According to LAK on r²SCAN geometries, InGaZnO4 (R3m) with Nb on 6.25% of the Ga sites (7.7×10²⁰ cm⁻³) (crystal with Ga and Zn in separate layers, periodic array of neutral dopants, at the undoped r2SCAN lattice, site symmetry m, no spin-orbit coupling) (remark: not checked against measurements; another form is close in energy, and other methods may prefer it) has a fraction of the conduction band edge state on niobium of 0.5 % and a conduction band edge spin splitting (minority minus majority) of 0.008 eV.
According to TASK on r²SCAN geometries, SnO2 (P42/mnm) with Nb on 4.17% of the Sn sites (1.1×10²¹ cm⁻³) (periodic array of neutral dopants, at the undoped r2SCAN lattice, no spin-orbit coupling) (remark: not checked against measurements; dopant states pin the Fermi level, so the carrier count is an estimate) has a fraction of the conduction band edge state on niobium of 2.4 % and a conduction band edge spin splitting (minority minus majority) of 0.030 eV.
According to TASK on r²SCAN geometries, InGaZnO₄ in the R3m structure with 11.1% Nb occupancy of the Ga positions (dopant density 1.4×10²¹ cm⁻³) (crystal with Ga and Zn in separate layers, periodic array of neutral dopants, at the undoped r2SCAN lattice, site symmetry m, no spin-orbit coupling) (remark: not checked against measurements; another form is close in energy, and other methods may prefer it) has a fraction of the conduction band edge state on niobium of 1.1 % and a conduction band edge spin splitting (minority minus majority) of 0.037 eV.
At the TASK on r²SCAN+rVV10 geometries level, 2H-MoTe₂ (P63/mmc) with 12.5% of the Mo atoms replaced by Nb (1.6×10²¹ cm⁻³) (bulk layered crystal, periodic array of neutral dopants, at the undoped r2SCAN+rVV10 lattice, no spin-orbit coupling) (remark: not checked against measurements) shows a fraction of the conduction band edge state on niobium of 1.8 % and a conduction band edge spin splitting (minority minus majority) of 0.009 eV.
According to r2SCAN, ZnO:Nb (P6_3mc, N_Nb = 8.8×10²⁰ cm⁻³, substitutional on 2.08% of the Zn sublattice) (periodic array of neutral dopants, at the undoped r2SCAN lattice, site symmetry m, no spin-orbit coupling) (remark: not checked against measurements; another form is close in energy, and other methods may prefer it) has a fraction of the conduction band edge state on niobium of 0.9 % and a conduction band edge spin splitting (minority minus majority) of 0.014 eV.
According to TASK on r²SCAN geometries, InGaZnO4 (R3m) with Nb on 25% of the In sites (3.1×10²¹ cm⁻³) (crystal with Ga and Zn in separate layers, periodic array of neutral dopants, at the undoped r2SCAN lattice, site symmetry 3m, no spin-orbit coupling) (remark: not checked against measurements; another form is close in energy, and other methods may prefer it; dopant states pin the Fermi level, so the carrier count is an estimate) has a fraction of the conduction band edge state on niobium of 9.4 % and a conduction band edge spin splitting (minority minus majority) of 0.194 eV.
According to HSE06 on r²SCAN geometries, ZnO:Nb (P63mc, [Nb] = 1.2×10²¹ cm⁻³, 2.78% of Zn sites) (periodic array of neutral dopants, at the undoped r2SCAN lattice, site symmetry m, no spin-orbit coupling) (remark: not checked against measurements; another form is close in energy, and other methods may prefer it) has a fraction of the conduction band edge state on niobium of 1.0 % and a conduction band edge spin splitting (minority minus majority) of 0.130 eV.
At the LAK on r²SCAN geometries level, InGaZnO₄ in the R3m structure with 11.1% Nb occupancy of the Zn positions (dopant density 1.4×10²¹ cm⁻³) (crystal with Ga and Zn in separate layers, periodic array of neutral dopants, at the undoped r2SCAN lattice, no spin-orbit coupling) (remark: not checked against measurements) shows a fraction of the conduction band edge state on niobium of 0.6 % and a conduction band edge spin splitting (minority minus majority) of 0.026 eV.
At the r2SCAN level, β-Ga₂O₃ (space group C2/m) doped with 9.5×10²⁰ cm⁻³ Nb substituting for 2.5% of the Ga (periodic array of neutral dopants, site beside 6 O, at the undoped r2SCAN lattice, site symmetry m, no spin-orbit coupling) (remark: not checked against measurements; dopant states pin the Fermi level, so the carrier count is an estimate) shows a fraction of the conduction band edge state on niobium of 6.1 % and a conduction band edge spin splitting (minority minus majority) of -0.015 eV.
At the LAK on r²SCAN geometries level, β-Ga2O3 (C2/m) with Nb on 8.33% of the Ga sites (3.2×10²¹ cm⁻³) (periodic array of neutral dopants, site beside 6 O, at the undoped r2SCAN lattice, site symmetry m, no spin-orbit coupling) (remark: not checked against measurements; dopant states pin the Fermi level, so the carrier count is an estimate) shows a fraction of the conduction band edge state on niobium of 13 % and a conduction band edge spin splitting (minority minus majority) of -0.038 eV.
According to HSE06 on r²SCAN+rVV10 geometries, 2H-WSe2 (P63/mmc) with Nb on 12.5% of the W sites (2.0×10²¹ cm⁻³) (bulk layered crystal, periodic array of neutral dopants, at the undoped r2SCAN+rVV10 lattice, no spin-orbit coupling) (remark: not checked against measurements) has a fraction of the conduction band edge state on niobium of 3.2 % and a conduction band edge spin splitting (minority minus majority) of 0.019 eV.